DFT results

We ran r²SCAN on NiTi$_{5}$N [Fd$\bar{3}$m] and found that its density is 5.35 g/cm^3, its decomposition energy (negative if stable) is 143 meV per atom, its cohesive energy of the solid is 5.31 eV atom⁻¹ and its DOS at E$_{F}$ is 0.96 per eV per atom.